Calculated properties

Tl4SrMn3F12 [Im-3m], (100) surface, ending in half a plane of Tl4F2 over F by r²SCAN+U => half the trace of the surface stress tensor (tensile positive) 0.5 N/m